First-principles data

[GGA-PBEsol] K2LiAsO4 [P212121]: volume = 15.9 Å³ per atom